First-principles data

With DFT (PBEsol), we obtain for CaGeTeSe (space group P2/m, monoclinic) (remark: doubtful) an ε_∞ (isotropic average) of 12.39 and an isotropically averaged refractive index n(λ → ∞) of 3.520.
With HLE16, we obtain for SrCl4 (space group P-1, triclinic) an ε_∞ (isotropic average) of 2.907 and an isotropically averaged refractive index n(λ → ∞) of 1.705.
Calculations on CaO3 (space group Aea2) (+1.5% biaxial strain in the (001) plane, other dimensions held) with AK13 yield an ε_∞ (isotropic average) of 2.704 and an isotropically averaged refractive index n(λ → ∞) of 1.645.
With DFT (PBEsol), we obtain for LiLa2AuO2Te2 (space group P-4m2, tetragonal) (+1.5% biaxial strain in (001), no Poisson relaxation) (remark: doubtful) an ε_∞ (isotropic average) of 8.817 and an isotropically averaged refractive index n(λ → ∞) of 2.969.
With HLE16, we obtain for CaGaAlS4 (space group P4/nbm, tetragonal) an ε_∞ (isotropic average) of 4.386, an isotropically averaged refractive index n(λ → ∞) of 2.094 and a n_e − n_o of 0.174.
With r2SCAN+D3(BJ)-ATM, we obtain for SrZn2F6 (space group P-31m, trigonal) (+1% [1-100] uniaxial strain) an ε_∞ (isotropic average) of 2.183 and an isotropically averaged refractive index n(λ → ∞) of 1.477.
With DFT (PBEsol), we obtain for ilmenite-type ZnSnO3 (+3% isotropic strain within the (0001) plane) (remark: doubtful) an ε_∞ (isotropic average) of 5.166 and an isotropically averaged refractive index n(λ → ∞) of 2.273.
With DFT (PBEsol), we obtain for MgHfGeO5 (space group Cmc21, orthorhombic) an ε_∞ (isotropic average) of 3.905 and an isotropically averaged refractive index n(λ → ∞) of 1.976.